| Crystal | Space group | Functional | Calculated band gap [eV] |
|---|---|---|---|
| tetragonal TlBaUSe$_{4}$ | I4mm, #107 | HSE06 | 1.53 |
| tetragonal C$_{33}$H$_{20}$ | I-4, #82 | HSE06 | 4.22 |
| tetragonal Ca$_{2}$MgNpN$_{4}$ | I4/mmm, #139 | HSE06 | 2.93 |
| Ca3MgSe4 | P4/mmm | HSE06 | 2.95 |
| SrMnIrAs2 | I-4m2 | HSE06 | 0.00 |
| tetragonal GaTiTaO$_{6}$ | P4$_{2}$nm, #102 | HSE06 | 3.51 |
| orthorhombic BiSc$_{2}$NpO$_{8}$ | Cmmm, #65 | HSE06 | 1.12 |
| C6H10O5 | P21 | r2SCAN+rVV10 | 5.06 |